First-principles data

* aqueous cleavage of the Ge-Ge bond of Ge(OGeH3)2(GeH3)-GeH3 (a cluster model of germanium under its native oxide) by water, +3 explicit H2O, pure H2O, associative: r2SCAN-D4/SMD//B3LYP-D4 (remark: this method missed its lab check; the change with temperature is unreliable; ωB97M-V's barriers for Ge and SiGe are far above those from measured etch rates) log10 of the Eyring rate per bond in s⁻¹ (80 °C, in pure water) -7.3, log10 of the Eyring rate per bond in s⁻¹ (160 °C, in pure water) -5.4
* monoclinic ZrO2 (No. 14), Hf_Zr-C_O complex, charge -1, spin 1/2, on the O site with 4 Zr at a mean 2.21 Å, about C1 symmetry, nucleus: Hf with 6 O at 2.08 to 2.25 Å and 1 C at 2.23 Å, part of the defect, 2.23 Å from the atom with the most spin: HSE06 (remark: this charge is never the stable one; the isotropic part lacks core polarization) principal ¹⁷⁷Hf hyperfine value (smallest in size) -18.4 MHz, principal ¹⁷⁷Hf hyperfine value (middle in size) -18.8 MHz, principal ¹⁷⁷Hf hyperfine value (largest in size) -20.5 MHz